DFT results

r2SCAN run on Si substituting for Sc at the Σ5 (210)[001] symmetric tilt grain boundary in L12 Al3Sc, 0.89 solute atoms per nm² finished: minimum Si–Al separation = 2.56 angstrom, minimum Si–Sc separation = 2.77 angstrom, expansion normal to the boundary relative to the clean boundary = 0.03 angstrom